| Crystal | Symmetry | Theory | Formation energy referenced to the Pm phases of AuPS2 and AuPSe2 [meV/atom] |
|---|---|---|---|
| AuPSeS | P1, triclinic | optB88-vdW | 1.533 |